DFT results

Within HSE06 hybrid DFT, the Ca-vacancy pair (Ca_Hf–V_O) in baddeleyite-type hafnium oxide (O site surrounded by 3 Hf atoms averaging 2.08 Å away, m_tot(q = 0) = 0 μB, m_tot(q = -1) = 1 μB, q = -1 not in its ground-state configuration) (remark: such energies were too low in their lab check) is found to have a Franck-Condon photoionization energy for electron release from charge -1 of 2.69 eV.